Simulation summary

## Mo(110), with half a layer of O in threefold hollows (2×1), surface Mo atom (bonded to O and 10 Mo, and to C of the adsorbate; 1.0 Å below the adsorbate-free surface's top heavy atom) beside intact adsorbed Mo(CO)6, coverage 0.89 per nm²
r²SCAN on r²SCAN+rVV10 geometries results
remark: at best metastable, as a reacted form is lower
Bader charge of Mo (ground state): 0.64 e
Bader charge of Mo (with the core hole, counting its charge): 0.17 e